When gaseous MoCl2(OMe) (name: dichloro(methoxo)molybdenum) is calculated with ωB97X-D3(BJ), the Hirshfeld charge on the Mo atom is 0.61 e, the Hirshfeld charge on each Cl atom is -0.24 e, the Hirshfeld charge on the methoxo ligand is -0.12 e, the Hirshfeld spin population on the Mo atom is 2.68, the Hirshfeld spin population on each Cl atom is 0.11 and the Hirshfeld spin population on the methoxo ligand is 0.10. We ran scalar-relativistic MP2 on an isolated system of one neutral germanium atom and one neutral xenon atom (lowest electronic state found, classical scattering by the repulsive part of the potential, by centre-of-mass energy) (remark: not checked against measurements) and found that its momentum-transfer cross section (at 100 eV) is 5.06 Å² and its momentum-transfer cross section (at 300 eV) is 3.09 Å². When the gas-phase reaction MgMe2 → MgMe + Me is calculated with ωB97M-V//PBE0-D3(BJ) (remark: not checked against measurements), the bond dissociation enthalpy at 298 K is 275.3 kJ/mol, the Gibbs energy of reaction at 298 K and 1 bar is 235 kJ/mol, the Gibbs energy of reaction at 500 K and 1 bar is 207 kJ/mol and the Gibbs energy of reaction at 700 K and 1 bar is 178 kJ/mol. We ran HISS on H_i in low-density a-InGaZnO4 (ρ = 5.53 g/cm³) (168-atom sample no. 8) (remark: a learned potential made the glass; the activation energy is too high, to judge by measurements) and found that its long-range migration barrier from the deepest site (charge +1) is 1.76 eV.